Within MS-PBEl, TiTaCu5Pt in Pmm2 (-2.4% biaxial strain in the (001) plane) is found to have an electronic DOS in a window of about ±0.2 eV centered on the Fermi energy of 0.640 states/eV per atom.
Within EAM (force field), Fe4CoPd2Ni in P4/mmm is found to have a G_VRH of 48.83 GPa, an isotropic Young's modulus in the Voigt–Reuss–Hill (VRH) scheme of 132.4 GPa, an elastic stiffness c11 of 244.5 GPa, an elastic stiffness c12 of 76.00 GPa, an elastic stiffness c13 of 137.5 GPa and an elastic stiffness c33 of 185.9 GPa.
Within PBE0-1/3, LiHfNO in Pmmn, No. 59 is found to have a calculated energy band gap of 4.56 eV.
Pd3Sn in Fm-3m, No. 225 was studied in PBEsol, where its calculated energy band gap equals 0.00 eV.
Within EAM (force field), Ni8Al in I4/mmm, No. 139 is found to have an elastic stiffness c44 of 100.6 GPa, an isotropic Poisson ratio (VRH) of 0.305, a polycrystalline P-wave velocity of 5.557 km/s, an isotropic aggregate VS of 2.946 km/s and a Debye characteristic temperature from elastic data of 436.1 K.
In4Al3Sb7 in R3m (-1.5% biaxial strain in the (0001) plane) was studied in MACE-MPA-0 (machine-learned potential), where its volume equals 32.7 Å3/atom.
Ga2AlN2Sb in P3m1, No. 156 was studied in r2SCAN+SOC, where its electronic DOS in a window of about ±0.2 eV centered on the Fermi energy equals 0.171 states/eV per atom.
Within PBEsol, Sc4RhCu2In in R-3m, No. 166 is found to have a volume of 17.8 Å3/atom.
Within LDA, TiPdGe in Pnma, No. 62 is found to have an electronic DOS in a window of about ±0.4 eV centered on the Fermi energy of 0.452 states/eV per atom.
La3Au2Si4 in C2/m, No. 12 was studied in r2SCAN, where its electronic DOS in a window of about ±0.2 eV centered on the Fermi energy equals 0.461 states/eV per atom, its G_VRH equals 57.88 GPa, its isotropic Young's modulus in the Voigt–Reuss–Hill (VRH) scheme equals 144.3 GPa, its isotropic Poisson ratio (VRH) equals 0.247, its polycrystalline P-wave velocity equals 4.807 km/s and its isotropic aggregate VS equals 2.788 km/s.
Zr4NiGaN2 in P-6m2 (-0.75% biaxial strain in the (0001) plane) was studied in MACE-MPA-0 (machine-learned potential), where its elastic strain energy equals 1.255 meV per atom and its average in-plane normal stress (+ tensile, − compressive) equals -1.756 GPa.
Within DD-PBE0, tetragonal SiS2 in I-42d (at 1.5 GPa) is found to have a calculated direct band gap of 4.506 eV.